Simulation summary

DFT (r2SCAN) run on Na-Ca-Sn compound Na₁₀CaSn₁₂ (space group I-43m, no. 217) finished: mean Bader basin volume V_Bader of Na = 11.7 Å³, mean Bader basin volume V_Bader of Ca = 15.3 Å³, mean Bader basin volume V_Bader of Sn = 47.7 Å³
DFT (r2SCAN) run on Ca-Pd-Au compound CaPdAu₄ (space group F-43m, no. 216) finished: mean Bader basin volume V_Bader of Ca = 13.1 Å³, mean Bader basin volume V_Bader of Pd = 21.6 Å³, mean Bader basin volume V_Bader of Au = 20.3 Å³
DFT (r2SCAN) run on Sr₂AgAl₃Ge₄ (strontium silver aluminum germanide) (space group P-4m2, no. 115) finished: mean Bader basin volume V_Bader of Sr = 19.4 Å³, mean Bader basin volume V_Bader of Ag = 22.3 Å³, mean Bader basin volume V_Bader of Al = 11.1 Å³, mean Bader basin volume V_Bader of Ge = 30.5 Å³
DFT (r2SCAN) run on Ti-V-Pt-Zn compound TiVPtZn (space group F-43m, no. 216) finished: mean Bader basin volume V_Bader of Ti = 10.0 Å³, mean Bader basin volume V_Bader of V = 12.1 Å³, mean Bader basin volume V_Bader of Pt = 23.8 Å³, mean Bader basin volume V_Bader of Zn = 12.8 Å³
DFT (r2SCAN) run on Fe-Pt-Cu compound FePt₁₂Cu₃ (space group P4/mmm, no. 123) finished: mean Bader basin volume V_Bader of Fe = 9.3 Å³, mean Bader basin volume V_Bader of Pt = 16.1 Å³, mean Bader basin volume V_Bader of Cu = 9.9 Å³
DFT (r2SCAN) run on PdVO₄ (palladium vanadium oxide) (space group I4₁md, no. 109) finished: mean Bader basin volume V_Bader of Pd = 10.9 Å³, mean Bader basin volume V_Bader of V = 6.7 Å³, mean Bader basin volume V_Bader of O = 11.0 Å³
DFT (r2SCAN) run on cubic Laves phase Be₂Cu finished: mean Bader basin volume V_Bader of Cu = 13.7 Å³, mean Bader basin volume V_Bader of Be = 2.6 Å³
r2SCAN+rVV10 run on Cl₈O₉Re₄ (space group P-1, no. 2) finished: mean Bader basin volume V_Bader of Re = 11.6 Å³, mean Bader basin volume V_Bader of O = 16.3 Å³, mean Bader basin volume V_Bader of Cl = 29.7 Å³
r2SCAN+rVV10 run on AsBa₄Br₂P (space group P2/m, no. 10) finished: mean Bader basin volume V_Bader of Ba = 30.1 Å³, mean Bader basin volume V_Bader of As = 46.6 Å³, mean Bader basin volume V_Bader of P = 44.2 Å³, mean Bader basin volume V_Bader of Br = 44.2 Å³
DFT (r2SCAN) run on ScZr₃C₄ (scandium zirconium carbide) (space group P2/c, no. 13) finished: mean Bader basin volume V_Bader of Sc = 9.3 Å³, mean Bader basin volume V_Bader of Zr = 11.6 Å³, mean Bader basin volume V_Bader of C = 15.0 Å³
DFT (r2SCAN) run on Y-In compound YIn₄ (space group Imma, no. 74) finished: mean Bader basin volume V_Bader of Y = 18.1 Å³, mean Bader basin volume V_Bader of In = 26.8 Å³
DFT (r2SCAN) run on hexagonal BH₄Li (space group P6₃mc, no. 186) finished: mean Bader basin volume V_Bader of Li = 3.9 Å³, mean Bader basin volume V_Bader of B = 4.3 Å³, mean Bader basin volume V_Bader of H = 11.3 Å³
DFT (r2SCAN) run on Sr-Pt-Au-Ga compound Sr₂PtAuGa₄ (space group Amm2, no. 38) finished: mean Bader basin volume V_Bader of Sr = 19.6 Å³, mean Bader basin volume V_Bader of Pt = 26.4 Å³, mean Bader basin volume V_Bader of Au = 26.6 Å³, mean Bader basin volume V_Bader of Ga = 21.0 Å³
DFT (r2SCAN) run on Sc-Ni-Rh compound Sc₄Ni₃Rh (space group Pmmm, no. 47) finished: mean Bader basin volume V_Bader of Sc = 10.7 Å³, mean Bader basin volume V_Bader of Ni = 20.2 Å³, mean Bader basin volume V_Bader of Rh = 23.6 Å³
DFT (r2SCAN) run on Nb-V-W compound Nb₅VW₂ (space group I4/mmm, no. 139) finished: mean Bader basin volume V_Bader of Nb = 16.5 Å³, mean Bader basin volume V_Bader of V = 13.7 Å³, mean Bader basin volume V_Bader of W = 19.9 Å³
DFT (r2SCAN) run on Y-Rh-Zn compound Y₂Rh₂Zn (space group Immm, no. 71) finished: mean Bader basin volume V_Bader of Y = 15.7 Å³, mean Bader basin volume V_Bader of Rh = 25.2 Å³, mean Bader basin volume V_Bader of Zn = 17.1 Å³
DFT (r2SCAN) run on SmMo2SbO9 (space group C2/c) finished: mean Bader basin volume V_Bader of Sm = 14.9 Å³, mean Bader basin volume V_Bader of Mo = 11.1 Å³, mean Bader basin volume V_Bader of Sb = 22.8 Å³, mean Bader basin volume V_Bader of O = 16.5 Å³
DFT (r2SCAN) run on Ca-Mg-Zn compound CaMgZn (space group P4/nmm, no. 129) finished: mean Bader basin volume V_Bader of Ca = 17.1 Å³, mean Bader basin volume V_Bader of Mg = 10.5 Å³, mean Bader basin volume V_Bader of Zn = 46.8 Å³
DFT (r2SCAN) run on Ti-V-Al compound TiVAl₆ (space group P4/mmm, no. 123) finished: mean Bader basin volume V_Bader of Ti = 12.3 Å³, mean Bader basin volume V_Bader of V = 13.7 Å³, mean Bader basin volume V_Bader of Al = 16.0 Å³
r2SCAN+rVV10 run on Rb-Pb-Sn-Bi compound Rb₂PbSnBi₂ (space group P3m1, no. 156) finished: mean Bader basin volume V_Bader of Rb = 31.8 Å³, mean Bader basin volume V_Bader of Pb = 43.4 Å³, mean Bader basin volume V_Bader of Sn = 42.8 Å³, mean Bader basin volume V_Bader of Bi = 47.4 Å³
DFT (r2SCAN) run on Zr5Ga (space group P4/mmm) finished: mean Bader basin volume V_Bader of Zr = 21.7 Å³, mean Bader basin volume V_Bader of Ga = 22.5 Å³
DFT (r2SCAN) run on Y6IrCu2 (space group Immm) finished: mean Bader basin volume V_Bader of Y = 20.4 Å³, mean Bader basin volume V_Bader of Ir = 41.7 Å³, mean Bader basin volume V_Bader of Cu = 26.5 Å³
r2SCAN+rVV10 run on Ba-Ca-Ni-Zn compound BaCaNiZn (space group R3m, no. 160) finished: mean Bader basin volume V_Bader of Ba = 38.8 Å³, mean Bader basin volume V_Bader of Ca = 29.1 Å³, mean Bader basin volume V_Bader of Ni = 28.0 Å³, mean Bader basin volume V_Bader of Zn = 24.8 Å³
DFT (r2SCAN) run on Nb₄AgGaC₂ (niobium silver gallium carbide) (space group P-6m2, no. 187) finished: mean Bader basin volume V_Bader of Nb = 13.9 Å³, mean Bader basin volume V_Bader of Ag = 21.6 Å³, mean Bader basin volume V_Bader of Ga = 19.4 Å³, mean Bader basin volume V_Bader of C = 11.1 Å³